formula & space group & experiment & method & remark & formation enthalpy [eV atom⁻¹] \\
\hline
WSnO$_{5}$ & No. 107 & - & PBEsol & - & -1.74 \\
MgInGe & F-43m & - & r²SCAN & - & 0.01 \\
Zn$_{6}$S$_{3}$Se$_{2}$Te & No. 156 & - & PET-MAD-S 1.6 (machine-learned potential) & - & -0.86 \\
Mo4IrPt2Ag & Pmm2 & - & LDA & - & -0.14 \\
V$_{2}$ScN$_{2}$Br & No. 187 & - & SCAN & - & -1.06 \\
ordered Mg$_{0.5}$Hg$_{0.5}$Te$_{5}$ & No. 12 & - & MACE-MPA-0 (machine-learned potential) & doubtful: it includes the strain energy of another functional's geometry & -0.05 \\
rock salt ScN & - & formation enthalpy = -284.5 kJ/mol (single crystal, 298 K) & RPBE+SOC & - & -1.72 \\
Ti2Au3In3 & Amm2 & - & SevenNet-l3i5 (machine-learned potential) & - & -0.19 \\
murdochite-type MnNi$_{6}$O$_{8}$ & - & - & SCAN & not the ground state; doubtful: it includes the strain energy of another functional's geometry & -1.47 \\
TiSn2 & I4/mcm & - & PBEsol & - & -0.29 \\
Al₂O₆RuSc & R3 & - & PBE & - & -2.46 \\
Cu$_{3}$Li$_{2}$F$_{6}$ & No. 12 & - & PBE & - & -1.75 \\